{"compound": "HfTiSn2S8", "space_group": "C2/m", "method": "GGA-PBE", "energy of mixing from TiSnS4 and HfSnS4 in the Imma structure [meV/atom]": 2.688}